Simulation summary

A substitutional Ag impurity at the Fe site in Fe<sub>2</sub>P<sub>2</sub>O<sub>7</sub> (space group C2/m) (site fraction 1/6) was studied in MVS, where its total spin moment per cell equals 21 μB and its maximum spin magnetic moment on a single atom equals 3.853 μB.

I substituting for Te (4-fold site) in CsAlTe2 (space group C2) (1 in 16) was studied in DFT-r2SCAN, where its total spin moment per cell equals 1.003 μB and its maximum spin magnetic moment on a single atom equals 0.185 μB.

A substitutional Re impurity at the Ta site in CsB<sub>2</sub>TaO<sub>6</sub> (space group Pmn2<sub>1</sub>) (site fraction 1/4) was studied in PBEsol0, where its total spin moment per cell equals 2 μB and its maximum spin magnetic moment on a single atom equals 1.033 μB.

S substituting for O (5-fold site) in Sr2CrNbO6 (space group C2/m) (1 in 18) was studied in r²SCAN+rVV10 (remark: not the ground state), where its total spin moment per cell equals 9 μB and its maximum spin magnetic moment on a single atom equals 2.509 μB.